Calculated properties

## bare Si(100), with buckled dimers (p(2×2)), recoil ejection of Si from the surface, kick along the outward normal to the Si atom, which has 3 Si-Si bonds to the surface and is outermost, 1.18 nm² cell at 0 K
PBEsol on r²SCAN geometries results
remark: the same calculation in r2SCAN missed its lab check on differences between elements' cohesive energies
unrelaxed removal energy of neutral Si (all atoms fixed): 6.44 eV